Calculated properties

[PBE] ZrAsBr, sheet, +1% equibiaxial in-plane strain (remark: doubtful): electron affinity = 4.43 eV